HISS run on SrCa3Cu4 (P3m1), (11-20) surface, 4.2 Å film (remark: doubtful) finished: density of states within about 0.2 eV of the Fermi level = 0.418 states/eV per atom